formula, space group, case, theory, remark, result
MgScPd5Pt, I2_12_12_1, -, HSEsol, -, density of states within about 0.4 eV of the Fermi energy 0.630 states/eV per atom; enthalpy of mixing ΔH_mix from the P4/mmm end members MgScPd6 and MgScPt6 5.963 meV atom⁻¹
HfZrSnN, P-6m2, "neutral Hf monovacancy (V_Hf), periodic cell with 32 atoms", HSE06, -, density of states within about 0.4 eV of the Fermi energy 0.335 states/eV per atom
La2FeGa10, Fmmm, "Si at the Ga position (Si_Ga) (site 2 of 4), 1 out of 20", r2SCAN, not the ground state, density of states within about 0.4 eV of the Fermi energy 0.305 states/eV per atom; degree of spin polarisation around EF -20.30 %; net spin magnetization integrated over the cell 3.977 Bohr magnetons; largest atomic spin magnetic moment 2.258 Bohr magnetons
γ-VH2, -, -, TM, -, density of states within about 0.4 eV of the Fermi energy 0.538 states/eV per atom
Nb2Mo4IrAl, Pm, -, r2SCAN, -, density of states within about 0.4 eV of the Fermi energy 0.945 states/eV per atom
Ca3Sc3ZnS8, R-3m, "N substituting for S (6-fold site), 1 in 16", r²SCAN+SOC, -, density of states within about 0.4 eV of the Fermi energy 0.158 states/eV per atom
HfTi5C3, C2/m, -, HISS, -, density of states within about 0.4 eV of the Fermi energy 0.400 states/eV per atom
Ti2TaNbC2, P3m1, "neutral interstitial Nb (Nb_i), periodic cell with 48 atoms", r²SCAN+SOC, -, density of states within about 0.4 eV of the Fermi energy 0.599 states/eV per atom
SrPd2ZnGa, I-4m2, "neutral interstitial O (O_i), periodic cell with 25 atoms", PBEsol, -, density of states within about 0.4 eV of the Fermi energy 0.403 states/eV per atom
Mg2Sc3Ni3, P6_3/mcm, "neutral Mg monovacancy (V_Mg), periodic cell with 32 atoms", LDA, -, density of states within about 0.4 eV of the Fermi energy 0.808 states/eV per atom
La2VIr4Si3, P-4m2, "Ga at the Si position (Ga_Si) (5-fold site), 1 out of 9", OFR2, -, density of states within about 0.4 eV of the Fermi energy 0.661 states/eV per atom; degree of spin polarisation around EF -4.86 %; net spin magnetization integrated over the cell 2.556 Bohr magnetons; largest atomic spin magnetic moment 0.666 Bohr magnetons
Ti5Ge2Si, Fmmm, "neutral antisite Si on the Ge sublattice (Si_Ge), periodic cell with 32 atoms", r2SCAN, -, density of states within about 0.4 eV of the Fermi energy 1.015 states/eV per atom
TiNb2Si2, P4/mbm, "In at the Si position (In_Si), 1 out of 12", HSE06, -, density of states within about 0.4 eV of the Fermi energy 0.233 states/eV per atom
ZrTi3Pd12, P-3m1, -, rev-vdW-DF2, -, density of states within about 0.4 eV of the Fermi energy 0.535 states/eV per atom
Pd8InAl2, P-1, "neutral Pd monovacancy (V_Pd) (next to 1 Al, 2 In and 9 Pd), periodic cell with 33 atoms", HSE06, -, density of states within about 0.4 eV of the Fermi energy 0.292 states/eV per atom
Mn3TeO8, P2, -, r2SCAN, -, density of states within about 0.4 eV of the Fermi energy 0.197 states/eV per atom; degree of spin polarisation around EF 99.40 %; largest atomic spin magnetic moment 3.424 Bohr magnetons
PtAu4Ag, Cmmm, "neutral Pt vacancy, 36-atom cell", r2SCAN, -, density of states within about 0.4 eV of the Fermi energy 0.287 states/eV per atom
LaPt4Zn6, P-6m2, "Au at the Zn position (Au_Zn) (11-fold site), 1 out of 18", HISS, -, density of states within about 0.4 eV of the Fermi energy 0.305 states/eV per atom
6R-TaSe2, -, "Co at the Ta position (Co_Ta) (site 2 of 2), 1 out of 8", PBEsol, -, density of states within about 0.4 eV of the Fermi energy 0.400 states/eV per atom
WTi5C4Si2, P3m1, "Ge at the Si position (Ge_Si) (next to 6 Ti), 1 out of 8", r²SCAN+SOC, -, density of states within about 0.4 eV of the Fermi energy 0.295 states/eV per atom
WRh3, P6_3/mmc, "Cr at the Rh position (Cr_Rh), 1 out of 18", MS-B86bl, -, density of states within about 0.4 eV of the Fermi energy 0.633 states/eV per atom
Hf3Ge2, P4/mbm, "W at the Ge position (W_Ge), 1 out of 12", r²SCAN+SOC, -, density of states within about 0.4 eV of the Fermi energy 0.588 states/eV per atom
1T-TaS2, -, "Se at the Ta position (Se_Ta), 1 out of 9", rVV10, -, density of states within about 0.4 eV of the Fermi energy 0.433 states/eV per atom
Ti3In, Fm-3m, "neutral In monovacancy (V_In), periodic cell with 32 atoms", PBEsol, -, density of states within about 0.4 eV of the Fermi energy 1.410 states/eV per atom; degree of spin polarisation around EF -0.58 %; net spin magnetization integrated over the cell 13.47 Bohr magnetons; largest atomic spin magnetic moment 1.448 Bohr magnetons